Simulation summary

[M06-SX] ZrAg₂MgSe₄ in I4̄, #82: calculated energy band gap = 3.01 eV
[PBEsol] NbCu2Al in P63/mmc: mean atomic volume = 14.0 Å^3/atom
[PET-MAD-S 1.6 (machine-learned potential)] Hg₂Au₅Mg in I4/mmm, #139: single-crystal elastic constant C11 = 112.8 GPa, single-crystal elastic constant C12 = 93.32 GPa, single-crystal elastic constant C13 = 84.74 GPa, single-crystal elastic constant C33 = 94.01 GPa, single-crystal elastic constant C44 = -2.44 GPa
[r²SCAN+D3(BJ)] C₁₆H₈Br₂P₂O₂ in P2₁/c, #14 (remark: doubtful: the cells may differ in a second way, such as a distortion that only some of them made, so their differences needn't come from the stated change): mean atomic volume = 11.7 Å^3/atom
[MS2] AlScLa₂O₆ in P6̄m2, #187: mean atomic volume = 17.5 Å^3/atom
[r2SCAN] TiRb₂ClBr₅ in I4mm, #107 (remark: doubtful): effective mass of electrons = 2.10 m_e
[LDA] C₁₄H₁₂Br₄ in P1̄, #2, P = 1 GPa: harmonic mean of the directional hole effective masses = 1.627 m_e
[rev-vdW-DF2] SnPtS3Te in P3m1, +1.6% uniaxial strain along [11-20]: DOS within ~0.2 eV of E_F = 0.388 states/eV per atom, strain energy per atom = 1.070 meV atom⁻¹, stress along the uniaxial loading direction (positive for tension) = 1.203 GPa
[r²SCAN+D3(BJ)] RuTiSrBaO₆ in F4̄3m, #216: mean atomic volume = 12.3 Å^3/atom
[MACE-MPA-0 (machine-learned potential)] zinc tantalate in P4₂/mnm, #136, +1% (100) biaxial strain: strain energy per atom = 2.049 meV atom⁻¹, mean in-plane normal stress in the tension-positive convention = 2.761 GPa
[r²SCAN+D3(BJ)] C14H6Br2O2 in P-1, at 4 GPa (remark: doubtful): effective mass of electrons = 2.15 m_e
[HSE06] Lu2OS2 in P21/c: calculated energy band gap = 3.81 eV
[HSE06] PbBa₂Te₃ in P3̄m1, #164, +2% (0001) biaxial strain, out-of-plane dimension fixed: calculated energy band gap = 2.21 eV
[PET-OMAD-S (machine-learned potential)] TlPd₅Sb in P4/mmm, #123: Hill shear modulus = 46.08 GPa, E_VRH = 125.2 GPa, single-crystal elastic constant C11 = 186.3 GPa, single-crystal elastic constant C12 = 118.0 GPa, single-crystal elastic constant C13 = 131.8 GPa, single-crystal elastic constant C33 = 189.9 GPa
[r2SCAN] PbIr₂B₂ in I4/mmm, #139: theoretical density = 14.39 g cm⁻³, mean nearest-neighbor separation = 2.310 Å, lattice constant a = 3.061 Å, c-axis lattice parameter = 15.10 Å, mean distance d_avg of the 8 nearest atoms from the Pb site = 3.112 Å
[PBEsol] MnCo4Pt in P2/m, +1.5% uniaxial strain along [100]: DOS within ~0.2 eV of E_F = 0.955 states/eV per atom, spin polarization around the Fermi energy = -43.24 %, highest spin moment of any atom = 2.786 μB, strain energy per atom = 2.483 meV atom⁻¹, stress along the uniaxial loading direction (positive for tension) = 4.625 GPa